Computed values

Formula  Space group  System  Method  Remark  Result
Ir4Zr3HfCa2  No. 21  -  DFT (LDA)  -  electronic density of states near the Fermi level (within about 0.2 eV) 0.710 states/eV per atom
V3Ti2N5  No. 187  -  DFT (LDA)  -  electronic density of states near the Fermi level (within about 0.2 eV) 0.538 states/eV per atom; largest local magnetic moment (spin contribution) 0.000 μB
Cd2SnPb2Se5  No. 107  -  N12  -  electronic density of states near the Fermi level (within about 0.2 eV) 0.100 states/eV per atom
InCu3  No. 225  -  mBEEF  -  electronic density of states near the Fermi level (within about 0.2 eV) 0.258 states/eV per atom; mean Fermi speed 12.84 10⁵ m/s
Cd6La2SiGe  No. 38  -  hybrid DFT (HSE06)  -  electronic density of states near the Fermi level (within about 0.2 eV) 0.225 states/eV per atom
Bi8AuAg  No. 21  -  DFT (r2SCAN)  doubtful  electronic density of states near the Fermi level (within about 0.2 eV) 0.365 states/eV per atom
RuMoNb2  No. 123  -  HSE12s  -  electronic density of states near the Fermi level (within about 0.2 eV) 0.281 states/eV per atom
W6Mo  No. 12  -  DFT-PBEsol  -  electronic density of states near the Fermi level (within about 0.2 eV) 0.487 states/eV per atom
Cu3FeMg2  No. 166  -  TASK  not the ground state  electronic density of states near the Fermi level (within about 0.2 eV) 0.502 states/eV per atom; spin polarization near the Fermi level -26.69 %; largest local magnetic moment (spin contribution) 3.033 μB
Mn4Co2PbSi  P-4m2  -  DFT (r2SCAN)  -  electronic density of states near the Fermi level (within about 0.2 eV) 0.795 states/eV per atom; spin polarization near the Fermi level -44.39 %; largest local magnetic moment (spin contribution) 3.315 μB
SnPbNa2O4  No. 187  -  DFT (LDA)  -  electronic density of states near the Fermi level (within about 0.2 eV) 0.096 states/eV per atom
Bi2CdSn2  No. 139  -  DFT (r2SCAN)  -  electronic density of states near the Fermi level (within about 0.2 eV) 0.518 states/eV per atom
GdPd2Al3  P6/mmm  -  mBEEF  -  electronic density of states near the Fermi level (within about 0.2 eV) 0.439 states/eV per atom; spin polarization near the Fermi level -10.84 %; largest local magnetic moment (spin contribution) 6.934 μB
InSbSTe2  No. 8  -  DFT-PBEsol  -  electronic density of states near the Fermi level (within about 0.2 eV) 0.475 states/eV per atom
luzonite (Cu3AsS4)  -  pressurized to 4.5 GPa  DFT (LDA)  -  electronic density of states near the Fermi level (within about 0.2 eV) 0.083 states/eV per atom
MoCr4Al  F-43m  -  SCAN  -  electronic density of states near the Fermi level (within about 0.2 eV) 0.540 states/eV per atom